Simulation summary

Task: estimate the DFT-PBEsol result for CrAu5 [Cmmm].
Answer: enthalpy of formation 0.05 eV atom⁻¹